Simulation summary

Crystal, System, Functional, Remark, "E_rem, lowest value among the sites found, any ligands sourced from the surface [eV]"
"α-quartz SiO2(10-10) with 7.6 vicinal silanols per nm², after adsorbing 3.1 HCl per nm²", "removal of one surface atom as H2O(g), 1.31 nm² cell", rev-vdW-DF2//r²SCAN+rVV10, not checked against measurements; an upper bound, 0.93